Simulation summary

Fe4NiPt3 (I4/mmm) by MACE-MPA-0 (machine-learned potential) => cell volume per atom 14 A^3/atom